{"compound": "Ni4 Rh5", "space_group": "I4/mmm", "system": "(001) face, film thickness 5.5 Å", "method": "HSE06", "density of states within about 0.2 eV of the Fermi energy [states/eV per atom]": 0.401, "spin polarization near the Fermi level [%]": -20.02, "maximum atom-resolved spin moment [μ_B]": 1.329}
{"compound": "MnP-type tungsten phosphide", "system": "(010) face, film thickness 9.7 Å", "method": "r2SCAN+SOC", "density of states within about 0.2 eV of the Fermi energy [states/eV per atom]": 0.509}
{"compound": "Co", "system": "(0001) film, about 10 Å thick", "method": "HSE06", "density of states within about 0.2 eV of the Fermi energy [states/eV per atom]": 0.284, "spin polarization near the Fermi level [%]": -32.11, "maximum atom-resolved spin moment [μ_B]": 2.052}
{"compound": "Bi1 Co1 Cu1 Sn1", "space_group": "P3m1", "system": "(11-20) face, film thickness 8.1 Å", "method": "PBEsol", "density of states within about 0.2 eV of the Fermi energy [states/eV per atom]": 0.868}
{"compound": "Ge2 Ni1 Y1", "space_group": "Cmcm", "method": "LDA", "density of states within about 0.2 eV of the Fermi energy [states/eV per atom]": 0.412}
{"compound": "Au3Sb2", "space_group": "P-3m1", "system": "(0001) surface, 8.2 Å film", "method": "PBEsol+D3(BJ)", "density of states within about 0.2 eV of the Fermi energy [states/eV per atom]": 0.450}
{"compound": "WRu2Ga", "space_group": "P4/mmm", "system": "(110) surface, 6.3 Å film", "method": "TM", "density of states within about 0.2 eV of the Fermi energy [states/eV per atom]": 0.897}
{"compound": "MgYAu4Zn2", "space_group": "R-3m", "system": "(11-20) surface, 9.0 Å film", "method": "BEEF-vdW", "density of states within about 0.2 eV of the Fermi energy [states/eV per atom]": 0.466}
{"compound": "SnTe2 (tin ditelluride)", "space_group": "P-3m1", "method": "HISS", "density of states within about 0.2 eV of the Fermi energy [states/eV per atom]": 0.433, "average v_F [10⁵ m/s]": 9.729}
{"compound": "LaNiGa3", "space_group": "I-4m2", "system": "(100) surface, 8.4 Å film", "method": "r2SCAN", "density of states within about 0.2 eV of the Fermi energy [states/eV per atom]": 0.463}
{"compound": "Al2 Sc3 Zn4", "space_group": "C2/m", "system": "(001) face, film thickness 7.3 Å", "method": "r2SCAN", "density of states within about 0.2 eV of the Fermi energy [states/eV per atom]": 0.597}
{"compound": "Cr1 Rh5", "space_group": "P-62m", "system": "(10-10) face, film thickness 8.0 Å", "method": "PBEsol", "density of states within about 0.2 eV of the Fermi energy [states/eV per atom]": 1.598}
{"compound": "SrIr4Ga2Ge4", "space_group": "I-42m", "system": "(001) surface, 13.4 Å film", "method": "r2SCAN+SOC", "density of states within about 0.2 eV of the Fermi energy [states/eV per atom]": 0.359}
{"compound": "Bi1 Cu3 Sn2", "space_group": "P63/mmc", "system": "(10-10) face, film thickness 3.6 Å", "method": "HISS", "density of states within about 0.2 eV of the Fermi energy [states/eV per atom]": 0.427}
{"compound": "Ga1 Ir3 Sc2", "space_group": "P-3m1", "system": "(10-10) face, film thickness 11.5 Å", "method": "rev-vdW-DF2", "density of states within about 0.2 eV of the Fermi energy [states/eV per atom]": 0.506}
{"compound": "Al1 Au1", "space_group": "P4/nmm", "method": "LDA", "density of states within about 0.2 eV of the Fermi energy [states/eV per atom]": 0.281, "average v_F [10⁵ m/s]": 8.138}